Formula & Method & Remark & Refractive index at 633 nm \\
\hline
amorphous C$_{24}$H$_{30}$Si$_{46}$ (1.954 g/cm3) & r2SCAN with HSE06's shift & a learned potential made the glass; this method failed a lab check: refractive index & 2.762 \\
amorphous C$_5$N$_{55}$Si$_{40}$ (2.630 g/cm3) & r2SCAN with HSE06's shift & a learned potential made the glass; this method failed a lab check: refractive index & 2.052 \\
amorphous In$_2$O$_3$–SnO$_2$–MgO (27.4 mol% In$_2$O$_3$, 39.5 mol% SnO$_2$, 33.1 mol% MgO) & r2SCAN with HSE06's shift & a learned potential made the glass & 2.025 \\
amorphous ZnO–Al$_2$O$_3$–Ga$_2$O$_3$ (80.2 mol% ZnO, 15 mol% Al$_2$O$_3$, 4.8 mol% Ga$_2$O$_3$) & r2SCAN with HSE06's shift & a learned potential made the glass & 1.901 \\
amorphous ZnO-SnO$_2$ (molar ratio 69:31) & r2SCAN with HSE06's shift & a learned potential made the glass & 2.065 \\
amorphous N$_{52}$Si$_{48}$ (2.982 g/cm3) & r2SCAN with HSE06's shift & a learned potential made the glass; this method failed a lab check: refractive index & 2.333 \\
amorphous Si94N6 at 2.399 g/cm³ & r2SCAN with HSE06's shift & a learned potential made the glass; this method failed a lab check: refractive index & 4.282 \\
amorphous B$_{24}$C$_{47}$H$_{18}$N$_{11}$ (2.899 g/cm3) & r2SCAN with HSE06's shift & a learned potential made the glass; this method failed a lab check: refractive index & 2.644 \\
amorphous B$_{16}$C$_{45}$Si$_{39}$ (2.474 g/cm3) & r2SCAN with HSE06's shift & a learned potential made the glass; this method failed a lab check: refractive index & 3.013 \\
amorphous In$_2$O$_3$–MgO (60 mol% In$_2$O$_3$, 40 mol% MgO) & r2SCAN with HSE06's shift & a learned potential made the glass & 2.064 \\
amorphous In92Zn8 oxide & r2SCAN with HSE06's shift & a learned potential made the glass & 2.166 \\
amorphous In$_2$O$_3$-ZnO-Ga$_2$O$_3$ (molar ratio 27.9:52.9:19.1) & r2SCAN with HSE06's shift & a learned potential made the glass & 2.054 \\